Simulation summary

At the PET-MAD-S 1.6 (machine-learned potential) level, In<sub>3</sub>RuY<sub>2</sub> (P6<sub>3</sub>/mmc) shows a volume of 22.3 Å^3/atom.